IrCl(CO) on Al/Ir-terminated IrAl(110) with 4.9 preadsorbed I atoms/nm², slab area 1.02 × 10⁻¹⁴ cm² per cell
functional: optB88-vdW//rev-vdW-DF2
remark: the same calculation in rev-vdW-DF2 missed its lab check on clean surfaces
reaction energy of formation from solid iridium and the gases CH$_4$, H$_2$O, HCl and H$_2$: 0.93 eV
adsorption energy relative to that on the clean surface (positive = destabilized): 0.43 eV

InGaZnO$_4$ in the amorphous state, O atom (bonded to 1 In, 1 Ga and 2 Zn; 2.92 Å from the defect) at an O vacancy holding one H (charge -1; as H on metal; the missing O was bonded to 1 In, 2 Ga and 1 Zn; nearest metals Ga at 1.5 Å, Zn at 1.7 Å, In at 2.4 Å, Ga at 2.5 Å and Ga at 2.9 Å)
functional: LAK on r2SCAN geometries
remark: such values missed their lab check; a learned potential made the glass; it may ionize in a larger cell; metals trap two of the electrons, and in HSE06 such forms are almost never as stable as charge +1; the sign means little, as η is near 1
¹⁷O quadrupolar coupling constant C_Q: -2.10 MHz

polar Pca2₁ phase of Hf$_{0.5}$Zr$_{0.5}$O$_2$ with 6.25 cat.% Al and Cl on 3.12% of anion sites, zero stress, one Hf$_{15}$Zr$_{15}$Al$_2$O$_{62}$Cl$_2$ SQS supercell, coherent switching, oxygen moving across the cation planes, Pbcm pathway
functional: r2SCAN+rVV10
mean anion displacement relative to the cations: 0.797 angstrom
path-averaged effective charge of an anion: -1.96 e

cubic Mo (Im-3m), Cu_Mo–P_Mo defect pair, 108-site cell, d$_{pair}$ = 3.29 Å, site-to-site distance 3.15 Å, 4 host neighbors in common
functional: RPBE on rescaled r2SCAN geometries
remark: the same calculation in r2SCAN missed its lab check on indium's pairs in Cu and Ag
E$_{bind}$ (> 0 attractive, < 0 repulsive): 0.133 eV

Au substituting for Ti in amorphous Ru$_{50}$Ti$_{50}$, averaged over sites
functional: RPBE on r2SCAN geometries
remark: not checked against measurements; a learned potential made the glass; only 1 site gave a value
substitutional formation energy referenced to bulk Au and bulk Ti: 0.88 eV

beta-Ga$_2$O$_3$ (C2/m), In$_{Ga}$-Fe$_{Ga}$, charge +1, spin 2, on the Ga site with 6 O at a mean 2.00 Å and the Ga site with 6 O at a mean 2.00 Å, about C1 symmetry, nucleus: O with 1 Fe at 1.82 Å, 1 Ga at 1.89 Å and 1 In at 2.17 Å, 1.82 Å from the atom with the most spin
functional: r2SCAN on HSE06 geometries
remark: the ground state is unsure
¹⁷O quadrupolar coupling constant C$_Q$: -5.18 MHz
spin-up minus spin-down electron count in the atom's Voronoi cell: 0.079 electrons

w-AlN, Vac$_{Al}$-B$_{Al}$, spin-1 center in the -1 charge state, symmetry close to C1
functional: r2SCAN on HSE06 geometries
summed spin population Σρ(Al): 0.01 electrons
summed spin population Σρ(B): -0.02 electrons
summed spin population Σρ(N): 2.01 electrons

amorphous In-Ga oxide (In:Ga = 2:1), Ga atom (bonded to 4 O; 3.57 Å from the defect) at interstitial H (charge -1; as H on metal; nearest metals In at 1.8 Å, In at 2.0 Å, Ga at 2.4 Å, Ga at 3.3 Å and Ga at 3.6 Å)
functional: r²SCAN
remark: not checked against measurements; a learned potential made the glass; usually not the lowest form at this charge; without the cell's charged background, about 0.2 eV higher per unit of positive charge; with the core hole its sign may differ
Ga 1s BE shift (initial state only) vs. mean Ga BE of the defect-free film: 0.34 eV
initial-state gallium 1s core-electron binding energy minus that of the same atom without the defect: 0.34 eV

amorphous InGaZnO_x (In/Ga/Zn molar ratio 1/3/6), Zn atom (bonded to 4 O; 3.76 Å from the defect) at an O vacancy holding two H (charge 0; as two H on metals; the missing O was bonded to 1 Ga and 3 Zn; nearest metals Ga at 1.6 Å, Zn at 2.1 Å, Zn at 2.2 Å, Zn at 2.7 Å and Zn at 3.4 Å)
functional: LAK on r2SCAN geometries
remark: such values missed their lab check; a learned potential made the glass
C_Q(⁶⁷Zn): 14.9 MHz

diamond cubic Si, Ga$_{Si}$-Au$_{Si}$, charge 0, spin 1, about C3v symmetry, nucleus: Si with 4 Si at 2.36 to 2.37 Å, 5.82 Å from the atom with the most spin, mean of 3 alike
functional: HSE06
remark: the ground state is unsure; the isotropic part lacks core polarization
²⁹Si HFC A$_{xx}$ (principal value of smallest magnitude): -4.23 MHz
²⁹Si hyperfine parameter A$_2$ (principal values ordered by magnitude): -4.38 MHz
silicon-29 hyperfine interaction along the principal axis of strongest coupling: -8.62 MHz

Ga-Zn-O in the amorphous phase (Ga:Zn at. ratio 1:5), Zn atom (with a share of the trapped electrons; neighbours O at 1.99, 2.05 and 2.17 Å; nearest metal Zn at 2.42 Å; 4.03 Å from the defect) at interstitial H (charge -1; as a hydroxyl; nearest metals Zn at 2.5 Å, Zn at 2.5 Å, Zn at 3.3 Å, Zn at 3.4 Å and Zn at 3.6 Å)
functional: LAK ΔSCF on r2SCAN geometries
remark: not checked against measurements; a learned potential made the glass; it may ionize in a larger cell; metals trap two of the electrons, and in HSE06 such forms are almost never as stable as charge +1; without the cell's charged background, about 0.2 eV higher per unit of positive charge
ΔE$_B$(Zn 2p) with respect to the pristine-film Zn average: -0.35 eV

Si–Ge bond oxidation reaction between SiH$_2$(OH)-GeH$_3$ (cluster representation of SiGe) and the aqueous H$_2$O$_2$/HF system, +3 explicit H2O, [preassociated etchant] = 1 M, stepwise oxidation
functional: ωB97M-V/C-PCM//B3LYP-D4
remark: this method missed its lab check; ωB97M-V's barriers for Ge and SiGe are far above those from measured etch rates
maximum Gibbs energy rise from the reactants or any minimum to a later transition state at 25 °C: 90.7 kJ mol⁻¹
base-10 logarithm of the per-bond Eyring rate in s⁻¹ at 25 °C and a pre-associated etchant concentration of 1 mol L⁻¹: -3.1

monoclinic ScAl$_7$N$_8$ (Cm), Er$_{Sc}$ center, ordered alloy, chemical potentials vs. elemental references: 0 eV (Er), 0 eV (Sc)
functional: r2SCAN with HSE06 band edges + a polaron self-interaction correction
remark: the guest's 4f shell is frozen; not checked against measurements
E$_{form}$ at the VBM (q = +1): 0.54 eV

C diffusion along the coincidence interface of Mo(001) with TiN(001), 8:9 coincidence cell, rotation angle 45°, TiN strained by -0.7% and -0.7%
functional: RPBE
remark: the same calculation in r2SCAN missed its lab check; an idealized interface
E$_a$ along [010], with any defect formation energy included: 2.08 eV
E$_a$ along [-100], with any defect formation energy included: 2.08 eV
change in diffusion activation energy from bulk to boundary (direction of lowest activation energy): 0.84 eV
minimum Q$_{gb}$ plus segregation energy, relative to lattice diffusion: -1.21 eV

transition state for diffusion of B into the N-terminated ε-TaN(10-11) surface, B coverage 1.2 atoms/nm², between the most stable surface site and the most stable subsurface site up to 2.15 Å deep
functional: rev-vdW-DF2
remark: the saddle leads to a state with a displaced host atom
Δr$_{max}$ (host atoms): 0.86 angstrom
host strain energy E$_{strain}$: 3.16 eV

cubic NiSi$_2$ (Fm-3m), N bound to the Si vacancy
functional: r2SCAN+rVV10 on rescaled r2SCAN geometries
remark: not checked against measurements
base-10 logarithm of the number of vacancies per host atom needed to bind half of the nitrogen atoms at 100 °C: -3.3
base-10 logarithm of the number of vacancies per host atom needed to bind half of the nitrogen atoms at 400 °C: -2.0
base-10 logarithm of the number of vacancies per host atom needed to bind half of the nitrogen atoms at 800 °C: -1.4